DFT results

| crystal | symmetry | theory | result |
|---|---|---|---|
| Ni₂Al₂O₇ | C2/m | r²SCAN | density 3.88 g/cm³; energy above competing phases 38 meV/atom; cohesive energy 5.26 eV/atom |
| AlSBr | P2₁3 | r²SCAN | density 2.75 g/cm³; cohesive energy 3.87 eV/atom |
| TlTiO(AsO4) | Pna21 | r²SCAN | density 5.69 g/cm³; energy above competing phases -38 meV/atom; cohesive energy 5.02 eV/atom |
| Tl₂MgTe₂ | R3̄m | rev-vdW-DF2 | density 7.08 g/cm³; energy above competing phases 52 meV/atom; states at Fermi level 0.07 per eV per atom |